{"compound": "(B, Gd)-codoped w-AlN with B on 16.7% and Gd on 16.7% of cation sites", "system": "cell and ions relaxed to zero stress, single Al32B8Gd8N48 SQS cell", "method": "r²SCAN+rVV10", "mean Born effective charge of aluminum at right angles to the c axis [e]": 2.63, "average Born effective charge of Al, ∥ c [e]": 2.75, "mean Born effective charge of boron at right angles to the c axis [e]": 2.14, "average Born effective charge of B, ∥ c [e]": 2.58, "mean Born effective charge of gadolinium at right angles to the c axis [e]": 3.41, "average Born effective charge of Gd, ∥ c [e]": 3.62}
{"compound": "wurtzite AlN with In on 12.5% of the cation sites and Y on 12.5% of the cation sites", "system": "stress-free, one quasi-random Al36In6Y6N48 cell", "method": "r²SCAN+rVV10", "mean Born effective charge of aluminum at right angles to the c axis [e]": 2.59, "average Born effective charge of Al, ∥ c [e]": 2.70, "mean Born effective charge of yttrium at right angles to the c axis [e]": 3.19, "average Born effective charge of Y, ∥ c [e]": 3.33, "mean Born effective charge of indium at right angles to the c axis [e]": 2.68, "average Born effective charge of In, ∥ c [e]": 3.02}
{"compound": "polar orthorhombic (Pca21) ZrO2 with Al on 12.5% of the cation sites and Ta on 12.5% of the cation sites", "system": "stress-free, one quasi-random Zr24Al4Ta4O64 cell", "method": "r²SCAN+rVV10", "Z*(Al), mean [e]": 3.40, "Z*(Zr), mean [e]": 5.34, "Z*(Ta), mean [e]": 6.19, "Z*(O), mean [e]": -2.60}
{"compound": "(Ca, Si)-codoped w-Al0.75Sc0.25N with Ca on 4.17% and Si on 4.17% of cation sites", "system": "cell and ions relaxed to zero stress, single Al32Sc12Si2Ca2N48 SQS cell", "method": "r²SCAN+rVV10", "mean Born effective charge of aluminum at right angles to the c axis [e]": 2.62, "average Born effective charge of Al, ∥ c [e]": 2.74, "mean Born effective charge of silicon at right angles to the c axis [e]": 3.23, "average Born effective charge of Si, ∥ c [e]": 3.28, "mean Born effective charge of scandium at right angles to the c axis [e]": 2.99, "average Born effective charge of Sc, ∥ c [e]": 3.26}
{"compound": "(Zn, Si)-codoped w-AlN with Zn on 16.7% and Si on 16.7% of cation sites", "system": "(0001) film, 0% epitaxial strain, one Al32Zn8Si8N48 SQS supercell", "method": "r²SCAN+rVV10", "mean Born effective charge of aluminum at right angles to the c axis [e]": 2.59, "average Born effective charge of Al, ∥ c [e]": 2.73, "mean Born effective charge of zinc at right angles to the c axis [e]": 1.79, "average Born effective charge of Zn, ∥ c [e]": 1.91, "mean Born effective charge of silicon at right angles to the c axis [e]": 3.13, "average Born effective charge of Si, ∥ c [e]": 3.21}
{"compound": "wurtzite AlN with Ca on 16.7% of the cation sites and Ti on 16.7% of the cation sites", "system": "(0001) film at -1% biaxial strain, one quasi-random Al32Ca8Ti8N48 cell", "method": "r²SCAN+rVV10", "mean Born effective charge of aluminum at right angles to the c axis [e]": 2.66, "average Born effective charge of Al, ∥ c [e]": 2.77, "mean Born effective charge of calcium at right angles to the c axis [e]": 2.22, "average Born effective charge of Ca, ∥ c [e]": 2.28, "mean Born effective charge of titanium at right angles to the c axis [e]": 3.39, "average Born effective charge of Ti, ∥ c [e]": 3.56}
{"compound": "charge-compensated Al-doped tetragonal Hf0.5Zr0.5O2 (P42/nmc) with Al on 6.25% of cation sites and vacancies on 1.56% of O sites", "system": "Hf15Zr15Al2O63 SQS supercell, one configuration, matched to the polar phase's (001) plane at 0% biaxial strain, own lowest-energy orientation", "method": "r²SCAN+rVV10", "remark": "the tetragonal cell is distorted, and is tetragonal only on average; the atoms moved further after the cell was relaxed, which leaves some stress", "Z*(Al), mean [e]": 3.24, "Z*(Hf), mean [e]": 5.15, "Z*(Zr), mean [e]": 5.32, "Z*(O), mean [e]": -2.60}
{"compound": "(Mg, Ta)-codoped w-AlN with Mg on 25% and Ta on 12.5% of cation sites", "system": "(0001) film, -3% epitaxial strain, one Al30Mg12Ta6N48 SQS supercell", "method": "r²SCAN+rVV10", "mean Born effective charge of aluminum at right angles to the c axis [e]": 2.62, "average Born effective charge of Al, ∥ c [e]": 2.68, "mean Born effective charge of tantalum at right angles to the c axis [e]": 3.84, "average Born effective charge of Ta, ∥ c [e]": 4.39, "mean Born effective charge of magnesium at right angles to the c axis [e]": 1.83, "average Born effective charge of Mg, ∥ c [e]": 2.02}
{"compound": "wurtzite-structure Al0.67Sc0.33N with 8.33% of its cation sites occupied by Ga", "system": "(0001) film, -1% epitaxial strain, one Al28Sc16Ga4N48 SQS supercell", "method": "r²SCAN+rVV10", "mean Born effective charge of aluminum at right angles to the c axis [e]": 2.64, "average Born effective charge of Al, ∥ c [e]": 2.74, "mean Born effective charge of scandium at right angles to the c axis [e]": 3.02, "average Born effective charge of Sc, ∥ c [e]": 3.21, "mean Born effective charge of gallium at right angles to the c axis [e]": 2.64, "average Born effective charge of Ga, ∥ c [e]": 2.83}
{"compound": "(Mg, Hf)-codoped w-AlN with Mg on 16.7% and Hf on 16.7% of cation sites", "system": "(0001) film, +2% epitaxial strain, one Al32Mg8Hf8N48 SQS supercell", "method": "r²SCAN+rVV10", "mean Born effective charge of aluminum at right angles to the c axis [e]": 2.61, "average Born effective charge of Al, ∥ c [e]": 2.79, "mean Born effective charge of magnesium at right angles to the c axis [e]": 1.84, "average Born effective charge of Mg, ∥ c [e]": 2.06, "mean Born effective charge of hafnium at right angles to the c axis [e]": 3.54, "average Born effective charge of Hf, ∥ c [e]": 4.20}
{"compound": "wurtzite-structure Al0.75Sc0.25N with 8.33% of its cation sites occupied by La", "system": "(0001) film, -1% epitaxial strain, one Al32Sc12La4N48 SQS supercell", "method": "r²SCAN+rVV10", "mean Born effective charge of aluminum at right angles to the c axis [e]": 2.63, "average Born effective charge of Al, ∥ c [e]": 2.74, "mean Born effective charge of lanthanum at right angles to the c axis [e]": 3.82, "average Born effective charge of La, ∥ c [e]": 3.83, "mean Born effective charge of scandium at right angles to the c axis [e]": 3.09, "average Born effective charge of Sc, ∥ c [e]": 3.29}
{"compound": "wurtzite AlN in which Ca replaces 4.17% of the cations and O replaces 4.17% of the anions", "system": "cell and ions relaxed to zero stress, single Al46Ca2N46O2 SQS cell", "method": "r²SCAN+rVV10", "mean Born effective charge of aluminum at right angles to the c axis [e]": 2.53, "average Born effective charge of Al, ∥ c [e]": 2.69, "mean Born effective charge of calcium at right angles to the c axis [e]": 2.24, "average Born effective charge of Ca, ∥ c [e]": 2.37, "mean Born effective charge of nitrogen at right angles to the c axis [e]": -2.54, "average Born effective charge of N, ∥ c [e]": -2.68}
{"compound": "polar orthorhombic (Pca21) HfO2 with Al on 6.25% of the cation sites, Si on 3.12% of the cation sites and compensating vacancies on 1.56% of the O sites", "system": "stress-free, one quasi-random Hf29Al2SiO63 cell", "method": "r²SCAN+rVV10", "Z*(Al), mean [e]": 3.33, "Z*(Hf), mean [e]": 5.14, "Z*(Si), mean [e]": 4.36, "Z*(O), mean [e]": -2.54}
{"compound": "(Zn, Hf)-codoped w-AlN with Zn on 8.33% and Hf on 8.33% of cation sites", "system": "(0001) film, +2% epitaxial strain, one Al40Zn4Hf4N48 SQS supercell", "method": "r²SCAN+rVV10", "mean Born effective charge of aluminum at right angles to the c axis [e]": 2.59, "average Born effective charge of Al, ∥ c [e]": 2.77, "mean Born effective charge of zinc at right angles to the c axis [e]": 1.86, "average Born effective charge of Zn, ∥ c [e]": 2.01, "mean Born effective charge of hafnium at right angles to the c axis [e]": 3.48, "average Born effective charge of Hf, ∥ c [e]": 4.31}
{"compound": "monoclinic HfO2, space group P21/c, doped with aluminum (12.5% of cation sites) and containing 3.12% compensating oxygen vacancies", "system": "Hf28Al4O62 SQS supercell, one configuration, matched to the polar phase's (111) plane at 0% biaxial strain, own lowest-energy orientation", "method": "r²SCAN+rVV10", "Z*(Al), mean [e]": 3.26, "Z*(Hf), mean [e]": 5.09, "Z*(O), mean [e]": -2.51}
{"compound": "wurtzite AlN with Gd on 8.33% of the cation sites", "system": "stress-free, one quasi-random Al44Gd4N48 cell", "method": "r²SCAN+rVV10", "mean Born effective charge of aluminum at right angles to the c axis [e]": 2.56, "average Born effective charge of Al, ∥ c [e]": 2.71, "mean Born effective charge of gadolinium at right angles to the c axis [e]": 3.18, "average Born effective charge of Gd, ∥ c [e]": 3.34, "mean Born effective charge of nitrogen at right angles to the c axis [e]": -2.61, "average Born effective charge of N, ∥ c [e]": -2.76}
{"compound": "tetragonal (P42/nmc) Hf0.5Zr0.5O2 with Al on 6.25% of the cation sites, Ge on 3.12% of the cation sites and compensating vacancies on 1.56% of the O sites", "system": "stress-free, one quasi-random Zr15Hf14Al2GeO63 cell", "method": "r²SCAN+rVV10", "remark": "the tetragonal cell is distorted, and is tetragonal only on average", "Z*(Al), mean [e]": 3.13, "Z*(Hf), mean [e]": 5.20, "Z*(Zr), mean [e]": 5.29, "Z*(Ge), mean [e]": 4.14, "Z*(O), mean [e]": -2.58}
{"compound": "m-phase HfO2 (P21/c) containing aluminum at 6.25% and niobium at 6.25% of all cations", "system": "Hf28Al2Nb2O64 SQS supercell, one configuration, matched to the polar phase's (001) plane at +2% biaxial strain, own lowest-energy orientation", "method": "r²SCAN+rVV10", "Z*(Al), mean [e]": 3.48, "Z*(Hf), mean [e]": 5.14, "Z*(Nb), mean [e]": 6.19, "Z*(O), mean [e]": -2.55}
{"compound": "(Ca, Si)-codoped w-AlN with Ca on 8.33% and Si on 8.33% of cation sites", "system": "(0001) film, -2% epitaxial strain, one Al40Ca4Si4N48 SQS supercell", "method": "r²SCAN+rVV10", "mean Born effective charge of aluminum at right angles to the c axis [e]": 2.54, "average Born effective charge of Al, ∥ c [e]": 2.68, "mean Born effective charge of calcium at right angles to the c axis [e]": 2.19, "average Born effective charge of Ca, ∥ c [e]": 2.22, "mean Born effective charge of silicon at right angles to the c axis [e]": 3.10, "average Born effective charge of Si, ∥ c [e]": 3.31}
{"compound": "polar orthorhombic (Pca21) ZrO2 with Al on 3.12% of the cation sites and Ta on 3.12% of the cation sites", "system": "cell and ions relaxed to zero stress, single Zr30AlTaO64 SQS cell", "method": "r²SCAN+rVV10", "Z*(Al), mean [e]": 3.53, "Z*(Zr), mean [e]": 5.36, "Z*(Ta), mean [e]": 6.34, "Z*(O), mean [e]": -2.67}
{"compound": "wurtzite-structure AlN with 4.17% of its cation sites occupied by Yb", "system": "cell and ions relaxed to zero stress, single Al46Yb2N48 SQS cell", "method": "r²SCAN+rVV10", "mean Born effective charge of aluminum at right angles to the c axis [e]": 2.54, "average Born effective charge of Al, ∥ c [e]": 2.69, "mean Born effective charge of ytterbium at right angles to the c axis [e]": 2.91, "average Born effective charge of Yb, ∥ c [e]": 3.13, "mean Born effective charge of nitrogen at right angles to the c axis [e]": -2.56, "average Born effective charge of N, ∥ c [e]": -2.71}
{"compound": "wurtzite AlN with Zn on 16.7% of the cation sites and Zr on 16.7% of the cation sites", "system": "(0001) film at -2% biaxial strain, one quasi-random Al32Zn8Zr8N48 cell", "method": "r²SCAN+rVV10", "mean Born effective charge of aluminum at right angles to the c axis [e]": 2.64, "average Born effective charge of Al, ∥ c [e]": 2.74, "mean Born effective charge of zinc at right angles to the c axis [e]": 1.78, "average Born effective charge of Zn, ∥ c [e]": 1.94, "mean Born effective charge of zirconium at right angles to the c axis [e]": 3.98, "average Born effective charge of Zr, ∥ c [e]": 4.22}
{"compound": "tetragonal ZrO2 in P42/nmc with Al at 6.25% and Y at 6.25% of the cation sites and O vacancies at 3.12% of the O sites for charge neutrality", "system": "cell and ions relaxed to zero stress, single Zr28Al2Y2O62 SQS cell", "method": "r²SCAN+rVV10", "Z*(Al), mean [e]": 3.20, "Z*(Zr), mean [e]": 5.35, "Z*(Y), mean [e]": 3.99, "Z*(O), mean [e]": -2.65}
{"compound": "wurtzite-structure Al0.67Sc0.33N with 8.33% of its cation sites occupied by La", "system": "(0001) film, +1% epitaxial strain, one Al28Sc16La4N48 SQS supercell", "method": "r²SCAN+rVV10", "mean Born effective charge of aluminum at right angles to the c axis [e]": 2.68, "average Born effective charge of Al, ∥ c [e]": 2.76, "mean Born effective charge of scandium at right angles to the c axis [e]": 3.04, "average Born effective charge of Sc, ∥ c [e]": 3.36, "mean Born effective charge of lanthanum at right angles to the c axis [e]": 3.82, "average Born effective charge of La, ∥ c [e]": 3.75}